## bare Ru(0001) surface, C atom (in C6H13S; bonded to 2 H, C and S) of reacted HexSH (split into C6H13S (on Ru) and H (on Ru)), adsorbed at an areal density of 0.99/nm²
r2SCAN on r2SCAN+rVV10 geometries results
remark: other products may be lower
ground-state QTAIM charge of C: -0.11 e
C Bader charge (core-hole state, incl. hole charge): -1.06 e
screening electrons gained by the adsorbate with the core hole (Bader count, which overstates charge transfer): 0.72

## bare Ir(111) surface, C atom (in CH3; bonded to 3 H, and to Ir of the surface) of reacted AlHMe2 (split into CH3Al (on Ir), H (on Ir) and CH3 (on Ir)), adsorbed at an areal density of 0.98/nm²
r2SCAN on r2SCAN+rVV10 geometries results
remark: other products may be lower
ground-state QTAIM charge of C: -0.15 e
C Bader charge (core-hole state, incl. hole charge): -1.10 e
screening electrons gained by the adsorbate with the core hole (Bader count, which overstates charge transfer): 0.69

## bare Mo(110) surface, C atom (in C2H5; bonded to 3 H and C, and to Mo of the surface) of the adsorbed product of the step ZnEt2 → ZnEt* + Et*, adsorbed at an areal density of 0.89/nm²
r2SCAN on r2SCAN+rVV10 geometries results
remark: the product may have lower forms
ground-state QTAIM charge of C: -0.04 e
C Bader charge (core-hole state, incl. hole charge): -1.11 e
screening electrons gained by the adsorbate with the core hole (Bader count, which overstates charge transfer): 0.60

## hydroxylated α-Al2O3(0001) surface with 15.3 bridging OH groups per nm², C atom (in a molecule with no bond to the surface; bonded to 2 O and C) of intact adsorbed acetic acid, adsorbed at an areal density of 0.73/nm²
r2SCAN on r2SCAN+rVV10 geometries results
remark: less sure, as electrons probably drifted into a level that the hole pulls down
C Bader charge (core-hole state, incl. hole charge): 0.46 e
screening electrons gained by the adsorbate with the core hole (Bader count, which overstates charge transfer): 0.17

## bare Co(0001), C atom (bonded to 3 H and C) of intact adsorbed EtOH, coverage 1.19 per nm²
r2SCAN on r2SCAN+rVV10 geometries results
ground-state QTAIM charge of C: -0.03 e

## hydroxylated monoclinic HfO2(-111), with 2.3 terminal OH and 2.3 bridging OH per nm², C atom (bonded to 2 H, C and Zn, and to Hf of the surface) of intact adsorbed ZnEt2, coverage 0.76 per nm²
r2SCAN on r2SCAN+rVV10 geometries results
ground-state QTAIM charge of C: -0.44 e
C Bader charge (core-hole state, incl. hole charge): -1.18 e
screening electrons gained by the adsorbate with the core hole (Bader count, which overstates charge transfer): 0.22

## gaseous trimethoxoaluminium (Al(OMe)3), C atom (bonded to 3 H and O; one of 3 alike), isolated molecule
r2SCAN on r2SCAN+rVV10 geometries results
ground-state QTAIM charge of C: 0.53 e
C Bader charge (core-hole state, incl. hole charge): -0.54 e

## amorphous SiO2 with 4.1 OH groups/nm², C atom (in C2H6Al; bonded to 3 H and Al; one of 2 alike) of reacted AlMe3 (split into C2H6Al (on O) and CH3 (on Si)), adsorbed at an areal density of 0.69/nm²
r2SCAN on r2SCAN+rVV10 geometries results
remark: one small patch, and a learned potential made the glass; the surface is metastable, as it has a lower form; other products may be lower
ground-state QTAIM charge of C: -0.62 e
C Bader charge (core-hole state, incl. hole charge): -1.35 e
screening electrons gained by the adsorbate with the core hole (Bader count, which overstates charge transfer): 0.09

## β-Si3N4 (0001) with surface densities of 6.0 nm⁻² for NH2 and 6.0 nm⁻² for NH, C atom (in C10H14IrO4; bonded to H and 2 C; one of 2 alike) of the adsorbed product of the step N-H* + Ir(acac)3 → N-Ir(acac)2* + Hacac, adsorbed at an areal density of 0.67/nm²
r2SCAN on r2SCAN+rVV10 geometries results
remark: the product may have lower forms; less sure, as electrons probably drifted into a level that the hole pulls down
C Bader charge (core-hole state, incl. hole charge): -1.25 e
screening electrons gained by the adsorbate with the core hole (Bader count, which overstates charge transfer): 0.20

## amorphous InGaZnO4 with 6.9 OH groups/nm², C atom (bonded to 2 H and C, and to Ga of the surface) of intact adsorbed C2H4, adsorbed at an areal density of 0.86/nm²
r2SCAN on r2SCAN+rVV10 geometries results
remark: one small patch, and a learned potential made the glass; the surface is metastable, as it has a lower form; a bond of the surface opens
ground-state QTAIM charge of C: -0.38 e
C Bader charge (core-hole state, incl. hole charge): -1.18 e
screening electrons gained by the adsorbate with the core hole (Bader count, which overstates charge transfer): 0.44

## Si(100)-(2×1) with one OH and one H coadsorbed on each dimer in a non-alternating arrangement along the row, C atom (in C2H4O; bonded to 3 H and C) of reacted MeCHO (inserted into a surface Si-Si bond), adsorbed at an areal density of 0.85/nm²
r2SCAN on r2SCAN+rVV10 geometries results
remark: other products may be lower
ground-state QTAIM charge of C: -0.01 e
C Bader charge (core-hole state, incl. hole charge): -1.10 e
screening electrons gained by the adsorbate with the core hole (Bader count, which overstates charge transfer): 0.22

## CoSi in P213, C trapped at a vacancy of Co, C coordination: 2 Co + 4 Si
DFT-r2SCAN results
q_Bader(C): -1.98 e
carbon atomic volume V from Bader partitioning: 11.4 Å³